{"formula": "Ir₄CoRu₄", "sg": "Imm2", "xc": "r2SCAN meta-GGA", "remark": "doubtful: it includes the strain energy of another functional's geometry", "energy of mixing ΔE_mix (reference states: Ir₄Co₅ and Ir₄Ru₅, both in space group I4/mmm) [meV/atom]": 48.07}
{"formula": "Ir₄Co₃Ru₂", "sg": "Imm2", "xc": "HSE06 hybrid DFT", "remark": "doubtful: it includes the strain energy of another functional's geometry", "energy of mixing ΔE_mix (reference states: Ir₄Co₅ and Ir₄Ru₅, both in space group I4/mmm) [meV/atom]": 350.2}